DFT results

trigonal Pt2FeO6 in No. 162
functional: r2SCAN
average Fe vibrational frequency ωav: 176 1/cm
average Pt vibrational frequency ωav: 197 1/cm
average O vibrational frequency ωav: 469 1/cm

Hf5Si3 in P63/mcm
functional: r2SCAN
average Hf vibrational frequency ωav: 126 1/cm
average Si vibrational frequency ωav: 308 1/cm

orthorhombic Sn2V in No. 70
functional: r2SCAN
average V vibrational frequency ωav: 208 1/cm
average Sn vibrational frequency ωav: 105 1/cm

orthorhombic SnGa2O4 in No. 40
functional: r2SCAN
average Ga vibrational frequency ωav: 249 1/cm
average Sn vibrational frequency ωav: 122 1/cm
average O vibrational frequency ωav: 445 1/cm

Al2Ca3Ge3O12 garnet
functional: r2SCAN
average Ca vibrational frequency ωav: 242 1/cm
average Al vibrational frequency ωav: 396 1/cm
average Ge vibrational frequency ωav: 306 1/cm
average O vibrational frequency ωav: 485 1/cm

monoclinic MnGeSe4 in No. 10
functional: r²SCAN+rVV10
average Mn vibrational frequency ωav: 219 1/cm
average Ge vibrational frequency ωav: 154 1/cm
average Se vibrational frequency ωav: 143 1/cm

InGaAs2 in I-42d
functional: r²SCAN+rVV10
average In vibrational frequency ωav: 124 1/cm
average Ga vibrational frequency ωav: 172 1/cm
average As vibrational frequency ωav: 181 1/cm

TlSmS2 in R-3m
functional: r²SCAN+rVV10
average Tl vibrational frequency ωav: 44 1/cm
average Sm vibrational frequency ωav: 109 1/cm
average S vibrational frequency ωav: 208 1/cm

orthorhombic CdSr2As2 in No. 36
functional: r²SCAN+rVV10
average Sr vibrational frequency ωav: 113 1/cm
average Cd vibrational frequency ωav: 101 1/cm
average As vibrational frequency ωav: 139 1/cm

FeBr2·4H2O in P21/c
functional: r²SCAN+U+rVV10
average Fe vibrational frequency ωav: 176 1/cm
average O vibrational frequency ωav: 391 1/cm
average H vibrational frequency ωav: 1622 1/cm
average Br vibrational frequency ωav: 90 1/cm

monoclinic InCoF5 in No. 15
functional: r²SCAN+U
average Co vibrational frequency ωav: 229 1/cm
average In vibrational frequency ωav: 179 1/cm
average F vibrational frequency ωav: 283 1/cm

monoclinic PbLi10Si2O10 in No. 12
functional: r2SCAN
average Li vibrational frequency ωav: 422 1/cm
average Pb vibrational frequency ωav: 95 1/cm
average Si vibrational frequency ωav: 583 1/cm
average O vibrational frequency ωav: 448 1/cm